DFT results

Ni4Sn2As2O13 [Imm2, orthorhombic] / PBE+U / volume 11.3 Å³/atom
HfPtGe2 [Pmn21, orthorhombic], +1% biaxial strain parallel to (001) / PET-OMAD-S (machine-learned potential) / volume 17.6 Å³/atom